Calculated properties

r2SCAN+rVV10 shifted to the HSE06 gap predicts that K$_{2}$DyHoSe$_{4}$ (P2/m) has a long-wavelength index of refraction of 2.28, an ε$_{∞}$ of 5.22, an index of refraction at 589 nm of 2.43, a long-wavelength birefringence of 0.124, an optical anisotropy Δn (589 nm) of 0.172 and a direct absorption onset at α = 1 μm⁻¹ of 3.51 eV.
r2SCAN shifted to the HSE06 gap predicts that KNa$_{3}$Ag$_{2}$As$_{2}$ (Pm) has a long-wavelength index of refraction of 2.93, an ε$_{∞}$ of 8.58, an index of refraction at 589 nm of 3.63, a long-wavelength birefringence of 0.650, an optical anisotropy Δn (589 nm) of 1.079 and a direct absorption onset at α = 1 μm⁻¹ of 1.70 eV.
r2SCAN+rVV10 shifted to the HSE06 gap gives Cs$_{2}$Ce$_{2}$S$_{5}$ (Cmce) a long-wavelength index of refraction of 2.80, an ε$_{∞}$ of 7.83, an index of refraction at 589 nm of 2.88, a long-wavelength birefringence of 0.578, an optical anisotropy Δn (589 nm) of 0.483 and a direct absorption onset at α = 1 μm⁻¹ of 1.46 eV.
r2SCAN+rVV10 shifted to the HSE06 gap gives C$_{9}$H$_{12}$N$_{6}$OS (P-1) a long-wavelength index of refraction of 1.76, an ε$_{∞}$ of 3.09, an index of refraction at 589 nm of 1.80, a long-wavelength birefringence of 0.310, an optical anisotropy Δn (589 nm) of 0.350 and an Abbe value of 26.
r2SCAN shifted to the HSE06 gap gives Li$_{4}$UO$_{5}$ (I4/m) a long-wavelength index of refraction of 1.96, an ε$_{∞}$ of 3.83, an index of refraction at 589 nm of 2.00, a long-wavelength birefringence of 0.094, an optical anisotropy Δn (589 nm) of 0.096 and an Abbe value of 31.
r2SCAN shifted to the HSE06 gap predicts that BaCr2H6 (Cmmm) has a long-wavelength index of refraction of 2.64, an ε$_{∞}$ of 6.99, an index of refraction at 589 nm of 2.80, a long-wavelength birefringence of 0.483, an optical anisotropy Δn (589 nm) of 1.049 and a direct absorption onset at α = 1 μm⁻¹ of 1.37 eV.
r2SCAN+rVV10 shifted to the HSE06 gap gives BaAu$_{2}$SnSe$_{4}$ (C222$_{1}$) a long-wavelength index of refraction of 2.87, an ε$_{∞}$ of 8.24, an index of refraction at 589 nm of 3.45, a long-wavelength birefringence of 0.318, an optical anisotropy Δn (589 nm) of 0.420 and a direct absorption onset at α = 1 μm⁻¹ of 1.48 eV.
r2SCAN+rVV10 shifted to the HSE06 gap predicts that CrSbS$_{4}$ (C2/m) has a long-wavelength index of refraction of 3.02, an ε$_{∞}$ of 9.14, an index of refraction at 589 nm of 3.68, a long-wavelength birefringence of 0.473, an optical anisotropy Δn (589 nm) of 1.508 and a direct absorption onset at α = 1 μm⁻¹ of 1.67 eV.
r2SCAN+rVV10 shifted to the HSE06 gap predicts that KNaMg2Cl6 (C2/c) has a long-wavelength index of refraction of 1.56, an ε$_{∞}$ of 2.43, an index of refraction at 589 nm of 1.58, a long-wavelength birefringence of 0.007, an optical anisotropy Δn (589 nm) of 0.008 and an Abbe value of 50.
r2SCAN shifted to the HSE06 gap predicts that Mg$_{2}$PaNpO$_{8}$ (Cmmm) has a long-wavelength index of refraction of 2.12, an ε$_{∞}$ of 4.48, an index of refraction at 589 nm of 2.21, a long-wavelength birefringence of 0.262, an optical anisotropy Δn (589 nm) of 0.313 and a direct absorption onset at α = 1 μm⁻¹ of 2.40 eV.
r2SCAN+rVV10 shifted to the HSE06 gap gives Rb$_{2}$HCl (R-3m) a long-wavelength index of refraction of 1.57, an ε$_{∞}$ of 2.47, an index of refraction at 589 nm of 1.60, a long-wavelength birefringence of 0.003, an optical anisotropy Δn (589 nm) of 0.002 and an Abbe value of 29.
r2SCAN shifted to the HSE06 gap predicts that La$_{2}$CuAlS$_{5}$ (Cmc2$_{1}$) has a long-wavelength index of refraction of 2.63, an ε$_{∞}$ of 6.94, an index of refraction at 589 nm of 2.92, a long-wavelength birefringence of 0.038, an optical anisotropy Δn (589 nm) of 0.041 and a direct absorption onset at α = 1 μm⁻¹ of 2.16 eV.
r2SCAN+rVV10 shifted to the HSE06 gap predicts that C6H24F2N12O10P2 (P1) has a long-wavelength index of refraction of 1.59, an ε$_{∞}$ of 2.53, an index of refraction at 589 nm of 1.61, a long-wavelength birefringence of 0.199, an optical anisotropy Δn (589 nm) of 0.211 and an Abbe value of 50.
r2SCAN shifted to the HSE06 gap gives black dioptase (CuSiO3) (R-3) a long-wavelength index of refraction of 1.58, an ε$_{∞}$ of 2.50, an index of refraction at 589 nm of 1.61, a long-wavelength birefringence of 0.059, an optical anisotropy Δn (589 nm) of 0.070 and an Abbe value of 30.
r2SCAN+rVV10 shifted to the HSE06 gap gives Gd$_{4}$CoCl$_{5}$ (C2/m) a long-wavelength index of refraction of 2.67, an ε$_{∞}$ of 7.13, an index of refraction at 589 nm of 2.66, a long-wavelength birefringence of 0.337, an optical anisotropy Δn (589 nm) of 0.471 and a direct absorption onset at α = 1 μm⁻¹ of 1.15 eV.
r2SCAN+U shifted to the HSE06 gap predicts that Li4PbMnO6 (C2) has a long-wavelength index of refraction of 2.12, an ε$_{∞}$ of 4.48, an index of refraction at 589 nm of 2.20, a long-wavelength birefringence of 0.124, an optical anisotropy Δn (589 nm) of 0.143 and an Abbe value of 18.